MgSe (magnesium selenide) in R3m
functional: r2SCAN + SOC
spin-orbit-induced spin splitting in the valence band: 0.00 meV
conduction-band spin splitting: 0.00 meV

FrYbCl3 in Pm-3m
functional: r2SCAN + SOC
spin-orbit-induced spin splitting in the valence band: 0.00 meV
coefficient α of the SOC-induced valence-band spin splitting: 0.00 eV Å
conduction-band spin splitting: 0.00 meV
conduction-band spin-splitting coefficient α: 0.00 eV Å

BiGaRh2S6 in P21/m
functional: r2SCAN + SOC
spin-orbit-induced spin splitting in the valence band: 0.00 meV
coefficient α of the SOC-induced valence-band spin splitting: 0.00 eV Å
conduction-band spin splitting: 0.00 meV
conduction-band spin-splitting coefficient α: 0.00 eV Å

SnP2O6 in Cc
functional: r2SCAN + SOC
spin-orbit-induced spin splitting in the valence band: 3 meV
conduction-band spin splitting: 5 meV
conduction-band spin-splitting coefficient α: 0.10 eV Å

La<sub>2</sub>(C<sub>4</sub>O<sub>4</sub>)(SO<sub>4</sub>)<sub>2</sub>·4H<sub>2</sub>O in P2<sub>1</sub>/c
functional: r2SCAN + SOC
spin-orbit-induced spin splitting in the valence band: 0.00 meV
coefficient α of the SOC-induced valence-band spin splitting: 0.00 eV Å
conduction-band spin splitting: 0.00 meV
conduction-band spin-splitting coefficient α: 0.00 eV Å

CsMgInF<sub>6</sub> in Imma
functional: r2SCAN + SOC
spin-orbit-induced spin splitting in the valence band: 0.00 meV
coefficient α of the SOC-induced valence-band spin splitting: 0.00 eV Å
conduction-band spin splitting: 0.00 meV
conduction-band spin-splitting coefficient α: 0.00 eV Å

Mg<sub>2</sub>ZnN<sub>2</sub> in C2/m
functional: r2SCAN + SOC
spin-orbit-induced spin splitting in the valence band: 0.00 meV
coefficient α of the SOC-induced valence-band spin splitting: 0.00 eV Å
conduction-band spin splitting: 0.00 meV
conduction-band spin-splitting coefficient α: 0.00 eV Å

Sr2NF in R-3m
functional: r2SCAN + SOC
spin-orbit-induced spin splitting in the valence band: 0.00 meV
coefficient α of the SOC-induced valence-band spin splitting: 0.00 eV Å
conduction-band spin splitting: 0.00 meV
conduction-band spin-splitting coefficient α: 0.00 eV Å

Cs<sub>2</sub>S<sub>2</sub> (dicesium disulfide) in Immm
functional: r2SCAN + SOC
spin-orbit-induced spin splitting in the valence band: 0.00 meV
coefficient α of the SOC-induced valence-band spin splitting: 0.00 eV Å
conduction-band spin splitting: 0.00 meV
conduction-band spin-splitting coefficient α: 0.00 eV Å

double half-Heusler Ti<sub>2</sub>Ni<sub>2</sub>InSb
functional: r2SCAN + SOC
spin-orbit-induced spin splitting in the valence band: 0.00 meV
conduction-band spin splitting: 8 meV
conduction-band spin-splitting coefficient α: 0.18 eV Å

Ba<sub>4</sub>Ga<sub>6</sub>O<sub>12</sub>S in I-43m
functional: r2SCAN + SOC
spin-orbit-induced spin splitting in the valence band: 0.00 meV
conduction-band spin splitting: 0.00 meV

monoclinic gallium(III) sulfide
functional: r2SCAN + SOC
spin-orbit-induced spin splitting in the valence band: 2 meV
conduction-band spin splitting: 0.00 meV